- amorphous InGaZnO4 (cooled at 3 K/ps), In atom (bonded to 4 O and 1 H; to 5 O without the defect; 1.94 Å from the defect) at interstitial H (charge -1; as H on metal; nearest metals Ga at 1.8 Å, In at 1.9 Å, Ga at 2.6 Å, In at 2.8 Å and Zn at 3.5 Å): LAK on r2SCAN geometries (remark: such values missed their lab check, which had only other elements; a learned potential made the glass; usually not the lowest form at this charge; includes a lasting rearrangement of the glass) ¹¹⁵In quadrupole coupling C_Q (eQV_zz/h) 218 MHz
- a-InGaO (In:Ga = 3:1), In atom (bonded to 5 O; 3.84 Å from the defect) at an O vacancy holding one H (charge +1; as H on metal; the missing O was bonded to 3 In and 1 Ga; nearest metals In at 2.0 Å, In at 2.4 Å, Ga at 2.5 Å, In at 2.6 Å and In at 2.8 Å): LAK on r2SCAN geometries (remark: such values missed their lab check, which had only other elements; a learned potential made the glass; includes a lasting rearrangement of the glass) ¹¹⁵In quadrupole coupling C_Q (eQV_zz/h) -204 MHz
- amorphous InGaZnO_x (In/Ga/Zn molar ratio 3/1/2), In atom (with a share of the trapped electrons; neighbours O at 2.12, 2.13, 2.14 and 2.29 Å; nearest metal Ga at 2.64 Å; 1.69 Å from the defect) at an O vacancy (charge 0; the missing O was bonded to 2 In, 1 Ga and 1 Zn; nearest metals In at 1.7 Å, Ga at 1.8 Å, In at 2.7 Å, Zn at 2.7 Å and Ga at 3.6 Å): DFT-r2SCAN (remark: such values missed their lab check, which had only other elements; a learned potential made the glass) ¹¹⁵In quadrupole coupling C_Q (eQV_zz/h) -163 MHz, η_Q 0.88
- a-InZnO (In:Zn = 2:1), In atom (bonded to 6 O; 2.76 Å from the defect) at interstitial H (charge +1; as a hydroxyl; nearest metals In at 2.7 Å, In at 2.8 Å, Zn at 2.8 Å, In at 2.9 Å and In at 3.1 Å): DFT-r2SCAN (remark: such values missed their lab check, which had only other elements; a learned potential made the glass) ¹¹⁵In quadrupole coupling C_Q (eQV_zz/h) 117 MHz, η_Q 0.18
- non-crystalline In2O3, In atom (neighbours O at 2.13, 2.17, 2.19, 2.22 and 2.33 Å; H at 1.91 Å; nearest metal In at 3.25 Å; 1.91 Å from the defect) at an O vacancy holding one H (charge +1; as H on metal; the missing O was bonded to 4 In; nearest metals In at 2.1 Å, In at 2.1 Å, In at 2.4 Å, In at 2.5 Å and In at 3.5 Å): DFT-r2SCAN (remark: such values missed their lab check, which had only other elements; a learned potential made the glass) ¹¹⁵In quadrupole coupling C_Q (eQV_zz/h) -153 MHz, η_Q 0.79
- amorphous InGaZnO_x (In/Ga/Zn molar ratio 1/1/2), In atom (bonded to 5 O; to 6 O without the defect; 3.34 Å from the defect) at an O vacancy holding two H (charge 0; as two H on metals; the missing O was bonded to 1 In, 1 Ga and 2 Zn; nearest metals In at 2.1 Å, Zn at 2.1 Å, Zn at 2.1 Å, Ga at 2.5 Å and Zn at 3.4 Å): LAK on r2SCAN geometries (remark: such values missed their lab check, which had only other elements; a learned potential made the glass) ¹¹⁵In quadrupole coupling C_Q (eQV_zz/h) -300 MHz
- amorphous In-Ga-Zn oxide (In:Ga:Zn = 5:1:3), In atom (bonded to 5 O; 3.19 Å from the defect) at an O vacancy holding one H (charge -1; as H on metal; the missing O was bonded to 3 In and 1 Zn; nearest metals In at 2.0 Å, In at 2.0 Å, Zn at 2.3 Å, In at 2.5 Å and In at 3.7 Å): DFT-r2SCAN (remark: such values missed their lab check, which had only other elements; a learned potential made the glass; it may ionize in a larger cell; metals trap two of the electrons, and in HSE06 such forms are almost never as stable as charge +1) ¹¹⁵In quadrupole coupling C_Q (eQV_zz/h) 246 MHz, η_Q 0.68
- a-InGaO (In:Ga = 2:1), In atom (bonded to 6 O; 3.65 Å from the defect) at an O vacancy holding one H (charge +1; as H on metal; the missing O was bonded to 2 In and 2 Ga; nearest metals Ga at 1.8 Å, Ga at 2.6 Å, In at 2.7 Å, Ga at 3.5 Å and Ga at 3.5 Å): LAK on r2SCAN geometries (remark: such values missed their lab check, which had only other elements; a learned potential made the glass; includes a lasting rearrangement of the glass) ¹¹⁵In quadrupole coupling C_Q (eQV_zz/h) -160 MHz
- a-InZnO (In:Zn = 5:1), In atom (bonded to 6 O; 2.61 Å from the defect) (the higher in coupling of 2 such) at interstitial H (charge -1; as a hydroxyl; nearest metals Zn at 2.5 Å, In at 2.6 Å, In at 2.6 Å, In at 2.7 Å and In at 3.1 Å): DFT-r2SCAN (remark: such values missed their lab check, which had only other elements; a learned potential made the glass; it may ionize in a larger cell; metals trap two of the electrons, and in HSE06 such forms are almost never as stable as charge +1; includes a lasting rearrangement of the glass) ¹¹⁵In quadrupole coupling C_Q (eQV_zz/h) 149 MHz, η_Q 0.36
- amorphous InGaZnO_x (In/Ga/Zn molar ratio 1/3/2), In atom (bonded to 5 O at 2.05 to 2.15 Å), defect-free, quenched sample 8: DFT-r2SCAN (remark: such values missed their lab check, which had only other elements; a learned potential made the glass) ¹¹⁵In quadrupole coupling C_Q (eQV_zz/h) 285 MHz, η_Q 0.41
- a-InZnO (In:Zn = 1:1), In atom (bonded to 5 O; 3.91 Å from the defect) at an O vacancy with one H 2.0 Å away (charge -1; as H on metal; the missing O was bonded to 1 In and 3 Zn; the metals nearest to the vacant site are In at 1.6 Å, Zn at 1.9 Å, Zn at 2.1 Å, Zn at 2.6 Å and Zn at 3.3 Å): LAK on r2SCAN geometries (remark: such values missed their lab check, which had only other elements; a learned potential made the glass; it may ionize in a larger cell; metals trap two of the electrons, and in HSE06 such forms are almost never as stable as charge +1) ¹¹⁵In quadrupole coupling C_Q (eQV_zz/h) -240 MHz
- amorphous InGaZnO_x (In/Ga/Zn molar ratio 4/1/1), In atom (bonded to 5 O and 1 H; to 5 O without the defect; 2.09 Å from the defect) at interstitial H (charge -1; as H on metal; nearest metals In at 1.8 Å, In at 2.1 Å, Zn at 3.0 Å, In at 3.1 Å and In at 3.4 Å): DFT-r2SCAN (remark: such values missed their lab check, which had only other elements; a learned potential made the glass; usually not the lowest form at this charge) ¹¹⁵In quadrupole coupling C_Q (eQV_zz/h) -352 MHz, η_Q 0.42
- amorphous InGaZnO_x (In/Ga/Zn molar ratio 2/1/2), In atom (bonded to 5 O; 3.93 Å from the defect) at an O vacancy holding one H (charge -1; as H on metal; the missing O was bonded to 1 In, 1 Ga and 1 Zn; nearest metals Ga at 1.5 Å, Zn at 1.9 Å, In at 2.0 Å, Zn at 3.4 Å and Zn at 3.7 Å): LAK on r2SCAN geometries (remark: such values missed their lab check, which had only other elements; a learned potential made the glass; it may ionize in a larger cell; metals trap two of the electrons, and in HSE06 such forms are almost never as stable as charge +1) ¹¹⁵In quadrupole coupling C_Q (eQV_zz/h) 77 MHz
- amorphous InGaZnO_x (In/Ga/Zn molar ratio 5/1/6), In atom (bonded to 6 O; 3.61 Å from the defect) at an O vacancy holding one H (charge -1; as H on metal; the missing O was bonded to 1 In and 2 Zn; nearest metals Zn at 1.9 Å, Zn at 2.0 Å, In at 2.4 Å, In at 2.7 Å and Zn at 2.8 Å): LAK on r2SCAN geometries (remark: such values missed their lab check, which had only other elements; a learned potential made the glass; metals trap two of the electrons, and in HSE06 such forms are almost never as stable as charge +1) ¹¹⁵In quadrupole coupling C_Q (eQV_zz/h) -85 MHz
- amorphous InGaZnO_x (In/Ga/Zn molar ratio 10/1/1), In atom (bonded to 5 O; 2.82 Å from the defect) at an O vacancy (charge 0; the missing O was bonded to 3 In and 1 Ga; nearest metals Ga at 1.5 Å, In at 2.2 Å, In at 2.2 Å, In at 2.8 Å and In at 3.6 Å): DFT-r2SCAN (remark: such values missed their lab check, which had only other elements; a learned potential made the glass; the structure isn't a minimum in HSE06; includes a lasting rearrangement of the glass; the sign means little, as η is near 1) ¹¹⁵In quadrupole coupling C_Q (eQV_zz/h) 198 MHz, η_Q 0.98
- amorphous In-Ga oxide (In:Ga = 1:2), In atom (bonded to 6 O; 3.59 Å from the defect) at an O vacancy holding two H (charge 0; as two H on metals; the missing O was bonded to 2 Ga; nearest metals Ga at 1.7 Å, Ga at 1.9 Å, Ga at 2.6 Å, In at 3.4 Å and In at 3.5 Å): HSE06 on r2SCAN geometries (remark: such values missed their lab check, which had only other elements; a learned potential made the glass; includes a lasting rearrangement of the glass) ¹¹⁵In quadrupole coupling C_Q (eQV_zz/h) 179 MHz
- a-InGaO (In:Ga = 1:1), In atom (bonded to 6 O; 3.88 Å from the defect) at an O vacancy (charge 0; the missing O was bonded to 1 In and 2 Ga; nearest metals In at 1.5 Å, Ga at 1.8 Å, Ga at 2.5 Å, Ga at 3.0 Å and Ga at 3.6 Å): LAK on r2SCAN geometries (remark: such values missed their lab check, which had only other elements; a learned potential made the glass) ¹¹⁵In quadrupole coupling C_Q (eQV_zz/h) 230 MHz
- amorphous InGaZnO_x (In/Ga/Zn molar ratio 3/2/1), In atom (bonded to 5 O; 3.73 Å from the defect) at an O vacancy holding one H (charge -1; as H on metal; the missing O was bonded to 2 In, 1 Ga and 1 Zn; nearest metals Zn at 1.8 Å, Ga at 2.0 Å, In at 2.2 Å, In at 2.6 Å and In at 3.3 Å): LAK on r2SCAN geometries (remark: such values missed their lab check, which had only other elements; a learned potential made the glass; it may ionize in a larger cell; metals trap two of the electrons, and in HSE06 such forms are almost never as stable as charge +1; includes a lasting rearrangement of the glass; the sign means little, as η is near 1) ¹¹⁵In quadrupole coupling C_Q (eQV_zz/h) 239 MHz
- amorphous InGaZnO_x (In/Ga/Zn molar ratio 1/3/6), In atom (bonded to 5 O; 3.23 Å from the defect) at interstitial H (charge -1; as H on metal; nearest metals Zn at 1.6 Å, Zn at 1.8 Å, Ga at 2.5 Å, Zn at 3.1 Å and In at 3.2 Å): DFT-r2SCAN (remark: such values missed their lab check, which had only other elements; a learned potential made the glass; usually not the lowest form at this charge) ¹¹⁵In quadrupole coupling C_Q (eQV_zz/h) 214 MHz, η_Q 0.36
- a-InZnO (In:Zn = 1:2), In atom (neighbours O at 2.08, 2.10, 2.11 and 2.16 Å; H at 1.83 Å; nearest metal Zn at 2.85 Å; 1.83 Å from the defect) at interstitial H (charge -1; as H on metal; nearest metals In at 1.8 Å, Zn at 1.9 Å, Zn at 2.1 Å, In at 2.9 Å and In at 2.9 Å): LAK on r2SCAN geometries (remark: such values missed their lab check, which had only other elements; a learned potential made the glass; usually not the lowest form at this charge) ¹¹⁵In quadrupole coupling C_Q (eQV_zz/h) 235 MHz, η_Q 0.31
- amorphous In-Ga-Zn oxide (In:Ga:Zn = 1:4:1), In atom (bonded to 6 O; 3.24 Å from the defect) at interstitial H (charge -1; as H on metal; nearest metals Ga at 1.5 Å, Ga at 2.6 Å, Ga at 2.6 Å, In at 2.9 Å and Zn at 3.2 Å): LAK on r2SCAN geometries (remark: such values missed their lab check, which had only other elements; a learned potential made the glass; usually not the lowest form at this charge; includes a lasting rearrangement of the glass) ¹¹⁵In quadrupole coupling C_Q (eQV_zz/h) 177 MHz
- amorphous In-Ga-Zn oxide (In:Ga:Zn = 2:1:3), In atom (neighbours O at 2.08, 2.10, 2.15, 2.23, 2.25 and 2.43 Å; nearest metal Zn at 2.83 Å; 2.58 Å from the defect) at interstitial H (charge +1; as a hydroxyl; nearest metals In at 2.6 Å, Ga at 2.6 Å, In at 2.7 Å, In at 3.1 Å and In at 3.2 Å): HSE06 on r2SCAN geometries (remark: such values missed their lab check, which had only other elements; a learned potential made the glass; includes a lasting rearrangement of the glass) ¹¹⁵In quadrupole coupling C_Q (eQV_zz/h) 265 MHz, η_Q 0.59
- amorphous InGaZnO_x (In/Ga/Zn molar ratio 1/2/1), In atom (bonded to 5 O at 2.00 to 2.39 Å), defect-free, quenched sample 5: DFT-r2SCAN (remark: such values missed their lab check, which had only other elements; a learned potential made the glass; the sign means little, as η is near 1) ¹¹⁵In quadrupole coupling C_Q (eQV_zz/h) 409 MHz, η_Q 0.93
- amorphous InGaZnO_x (In/Ga/Zn molar ratio 3/1/1), In atom (bonded to 6 O; 2.81 Å from the defect) at interstitial H (charge -1; as a hydroxyl; nearest metals In at 2.3 Å, Zn at 2.3 Å, Zn at 2.6 Å, In at 2.7 Å and In at 2.8 Å): LAK on r2SCAN geometries (remark: such values missed their lab check, which had only other elements; a learned potential made the glass; it may ionize in a larger cell; metals trap two of the electrons, and in HSE06 such forms are almost never as stable as charge +1) ¹¹⁵In quadrupole coupling C_Q (eQV_zz/h) 163 MHz
- a-InGaO (In:Ga = 1:5), In atom (bonded to 6 O; 3.99 Å from the defect) at an O vacancy holding one H (charge +1; as H on metal; the missing O was bonded to 1 In and 2 Ga; nearest metals Ga at 1.6 Å, Ga at 2.0 Å, In at 2.5 Å, Ga at 3.3 Å and Ga at 3.6 Å): LAK on r2SCAN geometries (remark: such values missed their lab check, which had only other elements; a learned potential made the glass; the sign means little, as η is near 1) ¹¹⁵In quadrupole coupling C_Q (eQV_zz/h) 186 MHz